DFT results

We ran r2SCAN+rVV10 on a lone In adatom on pristine Si(100) (asymmetric dimers, p(2×2) periodicity) (remark: may depend on the cell and k-mesh) and found that its shortest distance to an Si atom at the most stable adsorption site is 2.76 Å, its h_ad at the global-minimum site (zero at the clean surface's outermost atom) is 1.45 Å, its Bader charge q in the most favorable site is 0.43 e and its magnitude of the Hirshfeld atomic spin population N↑ − N↓ of the adatom at the minimum-energy site is 0.00 Bohr magnetons.